Calculated properties

Within rSCAN, Mg2PI (P3m1) is found to have a calculated smallest direct gap of 1.605 eV. Hf1 O5 W1 (#6) (+0.75% isotropic strain within the (100) plane) was studied in DFT-PBE, where its calculated smallest direct gap equals 0.608 eV. AlBN2 (R3m) was studied in PBE0@PBE, where its calculated smallest direct gap equals 5.995 eV. zinc-blende aluminum phosphide (under 3 GPa) was studied in GW (G0W0 from PBE), where its calculated smallest direct gap equals 4.491 eV. In the lab, AlP (F-43m) at ambient pressure shows a smallest direct gap of 3.6 eV (298 K, at zone centre). Within GLLB-SC, Mo1 Se1 Te1 (#187) (+3.6% isotropic strain within the (0001) plane) is found to have a calculated smallest direct gap of 0.271 eV. As1 B2 Sb1 (#156) (-2.4% isotropic strain within the (0001) plane) was studied in HSE06@PBE, where its calculated smallest direct gap equals 2.216 eV. GeSi4C5 (I-4) was studied in HSE06@PBE, where its calculated smallest direct gap equals 3.006 eV. Within DFT-HSE06, a freestanding sheet of zirconium diselenide is found to have a calculated smallest direct gap of 1.869 eV.